Calculated properties

[DFT-PBE] CsCaBrCl₂ in P4/mmm (remark: doubtful: the cell and its end members may not have kept one structure): energy of mixing from CsCaBr3 and CsCaCl3 in the Pm-3m structure = 2.536 meV/atom